Simulation summary

compound & symmetry & functional & result \\
\hline
orthorhombic GeAsSe & Pnna, orthorhombic & GW (G₀W₀@r2SCAN) & calculated band gap 2.5 eV \\
tetragonal CrVAsO$_6$ & P4$_2$nm, tetragonal & r2SCAN+U & electron band mass 3.80 m₀ \\
orthorhombic Zr$_3$AuP & Cmcm, orthorhombic & DFT-r2SCAN & orbital-resolved DOS at E$_F$ for Zr 4d (eV⁻¹ per Zr atom) 1.10; orbital-resolved DOS at E$_F$ for Au 5d (eV⁻¹ per Au atom) 0.19; orbital-resolved DOS at E$_F$ for P 3p (eV⁻¹ per P atom) 0.066 \\
Ba5PdAg2 & C2/c & DFT-r2SCAN & density of states at the Fermi level 0.60 per eV per atom \\